{"formula": "Br2H5N", "sg": "Imm2", "xc": "vdW-DF3-opt2", "lowest zone-center optical phonon frequency (negative if imaginary) [cm^-1]": 63.23}
{"formula": "ordered Cu2Al0.5Ga0.5S3", "sg": "Cm", "xc": "PET-OMAD-S (machine-learned potential)", "lowest zone-center optical phonon frequency (negative if imaginary) [cm^-1]": 62.30}
{"formula": "Ba6S5Te", "sg": "C2/m", "case": "under +2.25% shear between [001] and [010]", "xc": "DFT-r2SCAN", "total (electronic + ionic) dielectric constant": 14}
{"formula": "AlNbO4 (aluminum niobium oxide)", "sg": "I-4m2", "case": "I-4m2 symmetry prior to optimization", "xc": "MACE-MPA-0 (machine-learned potential)", "elastic stiffness constant C44 [GPa]": 54.08, "isotropic Poisson ratio (VRH)": 0.341, "polycrystalline longitudinal elastic wave velocity v_l [km s⁻¹]": 7.462, "polycrystalline shear wave velocity [km s⁻¹]": 3.662, "Debye temperature from elastic constants [K]": 535.2}